DFT results

Q: What does MACE-MPA-0 (machine-learned potential) give for LuScTi4Co6 (I4/mmm)?
A: The G$_{Hill}$ is 52.32 GPa, the aggregate Young's modulus Y (VRH) is 139.1 GPa, the highest Γ-point phonon frequency of the simulation cell is 279.2 1/cm, the E$_{mix}$ (ref. ScTi$_{2}$Co$_{3}$ and LuTi$_{2}$Co$_{3}$, both P4/mmm) is -2.157 meV/atom, the Poisson's ratio ν$_{H}$ in the Hill approximation is 0.329 and the longitudinal sound velocity v$_{l}$ (polycrystalline) is 5.253 km/s.

Task: estimate the HSE06 hybrid DFT result for TaNb5 (Cmmm).
Answer: mean density of states in a window of roughly ±0.2 eV centred on E$_{F}$ 1.191 states/eV per atom, G$_{Hill}$ 34.29 GPa, aggregate Young's modulus Y (VRH) 96.92 GPa, Poisson's ratio ν$_{H}$ in the Hill approximation 0.413, longitudinal sound velocity v$_{l}$ (polycrystalline) 4.815 km/s and polycrystalline shear wave velocity 1.854 km/s